First-principles data

Calculations on Pd5Sn [Cmme] with DFT (PBEsol) yield a DOS near EF (about ±0.4 eV) of 0.809 states/eV per atom, an arithmetic mean of the Voigt and Reuss shear moduli of 51.97 GPa, an E_VRH of 142.8 GPa, a Voigt-Reuss-Hill Poisson ratio ν_VRH of 0.373, a longitudinal wave velocity of the polycrystalline aggregate of 4.673 km s⁻¹ and a speed of sound (shear waves, polycrystal) of 2.100 km s⁻¹.